PBE run on sulvanite Cu3VS4, molybdenum substituting for vanadium, 1 out of 4 finished: cell parameter a = 5.452 Å, average distance from the dopant site to its 4 nearest neighbors = 2.280 Å, relative change in mean atomic volume = 0.956 %